DFT results

dimerized silicon (100)-(2×1) with one Si–H bond per dimer atom, reaction Si-H* + ZrCl4 → Si-Cl* + ZrHCl3 (ligand's swap with surface hydrogen), 1.18 nm² cell by transition-state theory on HSE06-D3(BJ)//r2SCAN+rVV10 with a ωB97M-V cluster correction (remark: not checked against measurements; the products lie above the transition state) => log10 of the rate constant (s⁻¹) for reaction from the adsorbed state at 300 °C 1.8, log10 of the rate constant (s⁻¹) for reaction from the adsorbed state at 400 °C 3.3
Cu (space group Fm-3m), titanium on the copper sublattice at the γus configuration for (111) slip by 1/6[11-2] by r2SCAN meta-GGA (remark: not checked against measurements) => E_seg at the site nearest the fault plane, negative for binding -0.037 eV, change in fault energy per 1% of sites, estimated for a dilute random solid solution -1.9 mJ/m²
substitutional nitrogen impurity (N_O) in an amorphous oxide of In and Ga in the atomic ratio 2:1, at an O site originally bonded to Ga at 1.87 Å, Ga at 1.92 Å, In at 2.24 Å by DD-PBE0 (remark: a learned potential made the glass; not checked against measurements, and a related check on crystals missed; a single hole may be bound too weakly; one site in one model; may include the glass's own relaxation) => effective electron correlation energy (U) -1.18 eV
gas-phase dissociation InMe(iPr) → In(iPr) + CH3 by B2GP-PLYP-D3(BJ)//ωB97X-D3(BJ) (remark: not checked against measurements) => bond cleavage energy at 0 K 1.05 eV
the reaction RhO(Cp)* → Rh(Cp)* + O* on Rh(211) by rev-vdW-DF2 (remark: this method puts whole depositions too far uphill; a bond is so stretched that an adsorbate may be little more than its pieces) => energy of reaction with all species adsorbed separately -0.02 eV
wurtzite-type AlN with scandium substituted on 50% of the cation sites, (0001) film at -1% biaxial strain, one quasi-random Al24Sc24N48 cell, uniform polarization reversal through the layered hexagonal structure by r2SCAN+rVV10 (remark: not checked against measurements) => energy barrier for polarization reversal 123.6 meV per formula unit, ΔE(reversed − initial), same dopant site occupancy 2.4 meV per formula unit
antipolar orthorhombic (Pbca) ZrO2 with Fe on 12.5% of the cation sites and compensating vacancies on 3.12% of the O sites, stress-free, one quasi-random Zr28Fe4O62 cell by HSE06 on r2SCAN+rVV10 geometries (remark: not checked against measurements) => HOMO energy relative to the polar Pca2_1 phase, anion-aligned -0.13 eV, anion-aligned conduction band edge, with the polar Pca21 phase's conduction band edge as zero 0.04 eV
wurtzite-type AlN with boron substituted on 2.08% of the cation sites, stress-free, one quasi-random Al47BN48 cell, uniform polarization reversal through the layered hexagonal structure by HSE06 on r2SCAN+rVV10 geometries => calculated E_gap (at the transition state) 4.5 eV
zinc-blende BP, Si substitutional on B (Si_B), charge +1 by GGA-PBEsol => isotropic on-site force constant of Si 22.3 eV/Å²
ZnInGaO4 (space group R3m), Co on In's site, ordered model, neutral, 1e20 defects/cm³, 300 K, relaxation-time approximation by PBEsol (partly with r2SCAN force constants) + T-matrix and Boltzmann transport (remark: the same calculation in r2SCAN missed its lab check; the real, disordered material conducts heat much less well) => frequency below which phonons contribute 50% of κL 1.6 THz, phonon MFP at 50% thermal conductivity accumulation 220 nm
Mg/Hf co-substituted wurtzite GaN with cation-site fractions of 16.7% Mg and 16.7% Hf, stress-free, one quasi-random Ga32Mg8Hf8N48 cell, uniform polarization reversal through the layered hexagonal structure by HSE06 on r2SCAN+rVV10 geometries => calculated E_gap (at the transition state) 2.6 eV
the reaction cyclo[CCCH2CH2CH(O)CH]* → CCH2CH2CH(O)CHC* on W(110) by rev-vdW-DF2 => length of the breaking C-C bond at the TS 1.94 Å, magnitude of the imaginary vibrational wavenumber at the saddle point, slab kept rigid 356 cm^-1, q_Bader(ads) at the TS -2.25 e, zero-point energy correction to the forward activation energy -0.07 eV
aqueous ligand substitution [ReO2F3(H2O)] + HF → [ReO2F3(HF)] + H2O by r2SCAN-D4/SMD//B3LYP-D4 with no outer waters (remark: not checked against measurements, and ωB97M-V/SMD's mean absolute error on binding constants is 8.1 log units) => log10 equilibrium constant (25 °C) -7.7
aqueous reaction Si(NH2)3(N(CH3)(SiH3)) + H3PO4 → SiH3(NHCH3) + Si(NH2)3(OP(O)(OH)2), undissociated molecules at 1 mol/L in pure water, no explicit solvent by r2SCAN-D4/SMD//B3LYP-D4 (remark: checked against only a few measurements) => Gibbs free energy of reaction at 25 °C -90.1 kJ mol⁻¹
TiO2 (rutile), (110) film clamped to the lattice of RhO2, space group Cmm2, the ideal rutile cell's axes a ≤ b by r2SCAN+rVV10 (remark: this method missed its lab check; the cell is polar, so this may be a frozen ferroelectric's response; r2SCAN+rVV10 missed a lab check of how strain shifts anatase's soft mode; undoped rutile TiO2 comes out much too soft) => frequency of the a-polarised soft phonon 119 cm^-1, soft-mode frequency along the b axis 119 cm^-1, ω_soft (E ∥ c) 137 cm^-1, soft-mode share of the a-axis lattice permittivity 0.67, proportion of the ionic dielectric response along b arising from the soft phonon 0.67, proportion of the ionic dielectric response along c arising from the soft phonon 0.28
wet-etch reaction in which aqueous HF2⁻ cleaves the Si-N bond of SiH(NH2)2-NHSiH3 (a molecular model of polysilazane or H-rich nitride), 3 further explicit waters, etchant at 1 mol/L, associative path by ωB97M-V/C-PCM//B3LYP-D4 (remark: this method missed its lab check; probably overstates the barrier, as another protonated group would leave first; ωB97M-V's Si-N barriers are far below those from measured etch rates) => effective activation Gibbs energy at 25 °C (maximum rise above the lowest preceding minimum, reactants included) 65.2 kJ mol⁻¹, log10 of the reaction rate per bond in 1/s from the Eyring equation at 25 °C with 1 M etchant 1.4
a-InGaZnO (In:Ga:Zn = 1:1:2), O atom (of a hydroxyl; neighbours Zn at 2.03 Å (which has 4 O), Zn at 2.07 Å (4 O), In at 2.27 Å (6 O); H at 0.988 Å; 0.99 Å from the defect) at interstitial H (charge +1; as a hydroxyl; nearest metals Zn at 2.2 Å, Zn at 2.5 Å, Zn at 2.5 Å, In at 2.7 Å and Zn at 3.1 Å) by r2SCAN with half a core hole (remark: such values missed their lab check; a learned potential made the glass) => oxygen K-edge absorption threshold shift ΔE relative to the same atom in the absence of the defect 2.31 eV, O K-edge NEXAFS centroid shift referenced to the same atom without the defect 1.51 eV
gaseous GaHMeCl, name: chlorohydrido(methyl)gallium by ωB97X-D3(BJ) => Hirshfeld charge q(Ga) 0.49 e, charge from Hirshfeld population analysis on the lone H bound to the central Ga -0.11 e, total Hirshfeld charge of the methyl group -0.12 e, Hirshfeld charge q(Cl) -0.26 e
densified a-SiO2, one NO molecule, at one cell's bottleneck, in a ring of 8 Si and 8 O atoms, centred 1.68 Å from the nearest atom of the undisturbed glass, closest contact N to O 2.36 Å by r2SCAN on r2SCAN+rVV10 geometries (remark: not checked against measurements; the glass is a bond-switching model; the search can miss sites where the gas takes an electron or reacts; a lower path may be missing) => activation energy for permeation, from the gas phase to the top of the easiest path through the glass 1.60 eV, diffusion activation energy ED (maximum along the most favourable pathway through the glass, measured from the most stable site) 1.65 eV
non-crystalline In2O3, In atom (bonded to 5 O; 2.63 Å from the defect) at interstitial H (charge +1; as a hydroxyl; nearest metals In at 2.6 Å, In at 2.6 Å, In at 2.6 Å, In at 3.1 Å and In at 3.5 Å) by LAK on r2SCAN geometries (remark: such values missed their lab check, which had only other elements; a learned potential made the glass) => QCC C_Q for In-115 201 MHz
gaseous Rh(iPr-amd)⁺, doublet, cation of: (N,N'-diisopropylacetamidinato)rhodium by r2SCAN-D4//ωB97X-D3(BJ) => ΔE_elec (quartet − doublet) 0.49 eV
a-InGaZnO (In:Ga:Zn = 1:3:6), O atom (bonded to 1 Ga and 2 Zn; 3.40 Å from the defect) at interstitial H (charge -1; as H on metal; nearest metals Zn at 1.7 Å, Zn at 1.7 Å, Zn at 2.9 Å, Ga at 3.0 Å and Zn at 3.3 Å) by LAK on r2SCAN geometries (remark: such values missed their lab check; a learned potential made the glass; usually not the lowest form at this charge; includes a lasting rearrangement of the glass; the sign means little, as η is near 1) => NQCC C_Q for ¹⁷O -3.93 MHz
an O vacancy near the interface of amorphous Al2O3 on amorphous In3GaZn2O8, 2.3 Å into the amorphous In3GaZn2O8 from interface 1, at a site bonded to 2 Ga + 1 Zn, Fermi level at the VBM of amorphous In3GaZn2O8, against O2 molecules by HSE06 hybrid DFT (remark: one site in one model; not checked against measurements) => ΔHf (q = 0) 3.69 eV
TiSi2 (space group Fddd), Co migration by the vacancy mechanism, on Ti's site, paired with a vacancy of Ti, axes a < b < c, rich limits set by the pure elements or spontaneous vacancies, ignoring other compounds by PBEsol on r2SCAN geometries (remark: the same calculation in r2SCAN missed its lab check; a structure wasn't relaxed in its final electronic state; an upper bound; diffusion in real samples may be far faster) => Q with thermal equilibrium vacancies (Ti-rich limit) 7.94 eV, Q with thermal equilibrium vacancies (Si-rich limit) 5.93 eV
amorphous In-Ga oxide (In:Ga = 1:2), Ga atom (neighbours O at 1.82, 1.94 and 1.98 Å; nearest metal Ga at 2.89 Å; 1.78 Å from the defect) with the most spin in its sphere at an O vacancy (charge +1; the missing O was bonded to 3 Ga; nearest metals Ga at 1.8 Å, Ga at 2.3 Å, Ga at 2.7 Å, Ga at 2.9 Å and Ga at 3.0 Å) by LAK on r2SCAN geometries (remark: not checked against measurements; a learned potential made the glass; it may ionize in a larger cell; the isotropic part lacks core polarization; this form is never the stable one in HSE06) => a_iso for ⁶⁹Ga 3392 MHz, smallest-magnitude ⁶⁹Ga A-tensor principal value 3317 MHz, intermediate-magnitude principal component of the gallium-69 hyperfine interaction 3319 MHz, largest-magnitude principal value of the ⁶⁹Ga hyperfine tensor 3538 MHz
Si0.5Ge0.5(100)-(2×1) with one Cl per dimer atom, etch step (*Si)2(*SiCl)GeCl + Cl2(g) → (*Si)2GeCl2 + *SiCl2 (Cl2 breaking the Ge-Si dimer bond), at a site where one Ge atom starts bonded to Cl at 2.16, Si at 2.40, Si at 2.41, Si at 2.46 Å, 1.22 nm² cell by r2SCAN+rVV10 (remark: this method missed its lab check on barriers; a lower path may exist; one random arrangement of the alloy) => activation energy from the adsorbed state 1.18 eV, transition state energy with respect to the separated reactants 0.99 eV, backward reaction barrier 2.62 eV, largest cumulative energy rise between any state and a later one on the reaction pathway 1.18 eV
isolated neutral Pd–W atom pair, lowest electronic state found, spin-unrestricted by scalar-relativistic r2SCAN => spin-squared expectation value ⟨S²⟩ at 0.9 Å 6.10, spin-squared expectation value ⟨S²⟩ at 1 Å 6.10, spin-squared expectation value ⟨S²⟩ at 1.1 Å 6.11, spin-squared expectation value ⟨S²⟩ at 1.2 Å 6.01, spin-squared expectation value ⟨S²⟩ at 1.3 Å 6.01, spin-squared expectation value ⟨S²⟩ at 1.4 Å 2.01
gas-phase reaction Pd(PMe3)3 → Pd(PMe3)2 + PMe3 by a collision-limit estimate on ωB97M-V//PBE0-D3(BJ) (remark: not checked against measurements) => upper bound on log10(k∞/s⁻¹) at 200 °C 9.0, upper bound on log10(k∞/s⁻¹) at 300 °C 10.5, upper bound on log10(k∞/s⁻¹) at 400 °C 11.6
Ga-Ta co-doped m-ZrO2 (P21/c), 6.25 cat% Ga and 6.25 cat% Ta, stress-free, one quasi-random Zr28Ga2Ta2O64 cell by DFT-LDA (remark: not checked against measurements) => calculated E_gap (counting any defect levels) 3.4 eV
c-BAs, interstitial Zn (Zn_i) by HSE06 hybrid DFT (remark: a lower state may be missing; a less sure level; may be too deep; this method missed its lab check) => (2+/+) level relative to the valence band maximum 1.17 eV, (2+/+) level's depth below the conduction band minimum 0.66 eV, (+/0) level relative to the valence band maximum 1.59 eV, (+/0) level's depth below the conduction band minimum 0.24 eV
amorphous gallium zinc oxide with an atomic Ga:Zn ratio of 1:5, Ga atom (neighbours O at 1.84, 1.86, 1.86 and 1.87 Å; nearest metal Zn at 3.00 Å; 4.69 Å from the defect) at an O vacancy (charge +1; the missing O was bonded to 1 Ga and 2 Zn; nearest metals Zn at 1.5 Å, Zn at 1.8 Å, Ga at 2.9 Å, Zn at 3.0 Å and Zn at 3.5 Å) by HSE06 on r2SCAN geometries (remark: a learned potential made the glass; it may ionize in a larger cell; this form is never the stable one in HSE06) => spin-up minus spin-down s-electron count in the atomic PAW sphere 0.009 electrons, spin-up minus spin-down p occupancy of the atom's PAW sphere 0.009 electrons, d contribution to the atomic spin moment inside the PAW sphere 0.001 electrons
Mo (110), bare, reaction C6H6N* + H2O → aniline + OH* at a full inhibitor layer of aniline (bound by aniline → C6H6N* + ½ H2; 2.6 per nm²), 1.54 nm² cell by r2SCAN+rVV10 => dTS(H–N) of the bond formed in the reaction 1.43 Å, dTS(O–H) of the bond cleaved in the reaction 1.07 Å, N-Mo interatomic distance at the TS geometry (shorter of two bonds broken in the reaction) 2.29 Å, longer of the two scissile N–Mo bond lengths in the TS geometry 3.22 Å, C-Mo interatomic distance at the TS geometry (min. of 9 bonds broken in the reaction) 2.20 Å, longest of the 9 scissile C–Mo bond lengths in the TS geometry 3.47 Å